rev-vdW-DF2 run on CaAuAs, (11-20) film, about 11 Å thick (on the ordered crystal's own axes), with Sb for the outermost As finished: work function φ = 4.05 eV